{"formula": "iron nickel boride (FeNi₅B₆)", "sg": "Amm2, #38", "xc": "r²SCAN", "lattice parameter along the a axis [angstrom]": 8.913, "b-axis length [angstrom]": 2.912, "lattice constant c [angstrom]": 7.313}